Computed values

Formula	Space group	Method	Result
CsCuF5	Immm	PET-MAD-S 1.6 (machine-learned potential)	Hill-averaged shear modulus G_H 13.31 GPa; E_VRH 34.23 GPa; polycrystalline Poisson's ratio ν (Hill average) 0.286; longitudinal sound speed in the polycrystalline material 3.221 km s⁻¹; polycrystalline transverse sound velocity 1.763 km s⁻¹; Debye temperature from elastic constants 231.5 K
rhombohedral RbRhO₂ (rubidium rhodium oxide)	R-3m	GGA-PBEsol	Hill-averaged shear modulus G_H 73.32 GPa; E_VRH 184.8 GPa; c11 277.8 GPa; c12 77.11 GPa; c13 69.45 GPa
trigonal ordered Cd₀.₂₅Hg₀.₃₇₅Zn₀.₃₇₅Se	P3m1	PET-MAD-S 1.6 (machine-learned potential)	Hill-averaged shear modulus G_H 17.95 GPa; E_VRH 48.20 GPa; c11 72.28 GPa; c12 38.99 GPa; c13 35.28 GPa; c33 97.75 GPa
cubic Ca₆Mg₂C (calcium magnesium carbide)	Fm-3m	GGA-PBEsol	Hill-averaged shear modulus G_H 12.48 GPa; E_VRH 32.17 GPa; c11 34.77 GPa; c12 20.63 GPa; c44 18.26 GPa; polycrystalline Poisson's ratio ν (Hill average) 0.288
triclinic In₃ZnAsS₄	P1	PET-OMAD-S (machine-learned potential)	Hill-averaged shear modulus G_H 18.05 GPa; E_VRH 44.69 GPa; polycrystalline Poisson's ratio ν (Hill average) 0.238; longitudinal sound speed in the polycrystalline material 3.409 km s⁻¹; polycrystalline transverse sound velocity 1.998 km s⁻¹; Debye temperature from elastic constants 225.5 K
cubic Cd₄Se₃O	P-43m	vdW-DF-cx	Hill-averaged shear modulus G_H 6.19 GPa; E_VRH 17.99 GPa; highest Gamma-point phonon wavenumber of the calculated cell 382.1 cm^-1; mixing energy relative to CdSe and CdO in the F-43m structure 59.39 meV/atom; polycrystalline Poisson's ratio ν (Hill average) 0.453; longitudinal sound speed in the polycrystalline material 3.476 km s⁻¹
MgB2SiO6	R-3	MACE-MPA-0 (machine-learned potential)	Hill-averaged shear modulus G_H 106.2 GPa; E_VRH 263.2 GPa; c11 444.8 GPa; c12 112.3 GPa; c13 56.07 GPa; c33 252.1 GPa
orthorhombic Y₂InTaO₇ (yttrium indium tantalum oxide)	Ama2	GGA-PBEsol	Hill-averaged shear modulus G_H 56.71 GPa; E_VRH 150.8 GPa; polycrystalline Poisson's ratio ν (Hill average) 0.329; longitudinal sound speed in the polycrystalline material 5.675 km s⁻¹; polycrystalline transverse sound velocity 2.863 km s⁻¹